Task: estimate the DD-r2SCAN result for gallium-site iron (Fe_Ga) in monoclinic gallia (Ga site in a shell of 6 O, mean radius 2.00 Å, charge states +1 and 0 with net moments of 4 μB and 5 μB respectively) (remark: the spin is unsure; such values missed their lab check).
Answer: spectral width of the emission at T = 0 K (e⁻ capture, initial q = +1) 0.60 eV

Q: What does RPBE give for Pd at the Cu/SiO2 coincidence phase boundary, (111) plane of Cu against the O-terminated (0001) plane of α-quartz SiO2 (Γ = 1/0.66 atoms/nm², 4:1 interface supercell, twisted by 0°, SiO2 lattice strained 2.8% and 2.8%) (remark: the same calculation in r2SCAN missed its lab check; an idealized interface, with no sites tried inside the SiO2; the fracture surfaces are metastable; the conductor would break within itself first; the bare oxygen-rich face may have a lower form)?
A: The Rice-Wang ΔW_sep per solute, solute retained on the cleaved Cu surface (< 0 embrittling) is -0.20 eV.